When one impact of a neutral 5 eV H atom on single free-standing layer of hexagonal BN (incident along the normal, aimed at a point 0.1 Å from the highest B atom, on a line that passes 0.10 Å from B at the top and 1.38 Å from N at the top, slab at 0 K) is calculated with r2SCAN molecular dynamics (remark: not checked against measurements; one trajectory, not a mean), the kinetic energy E_k of H after scattering from the surface is 4.27 eV, the fraction of incident energy retained by the reflected H is 85.4 %, the final polar angle of the scattered H atom relative to the surface normal is 8 ° and the scattering angle of reflected H relative to the incident direction is 172 °.